r2SCAN meta-GGA run on InGaZnO₄ (amorphous, quench rate = 270 K/ps), In atom (bonded to 5 O and 1 H; to 6 O without the defect; 1.93 Å from the defect) at an O vacancy holding one H (charge -1; as H on metal; the missing O was bonded to 1 In, 1 Ga and 1 Zn; nearest metals Zn at 1.6 Å, In at 2.0 Å, Ga at 2.5 Å, Zn at 3.1 Å and Zn at 3.5 Å) (remark: such values missed their lab check, which had only other elements; a learned potential made the glass; it may ionize in a larger cell; metals trap two of the electrons, and in HSE06 such forms are almost never as stable as charge +1; includes a lasting rearrangement of the glass) finished: quadrupole coupling C_Q of ¹¹⁵In = 191 MHz, field-gradient asymmetry η = 0.64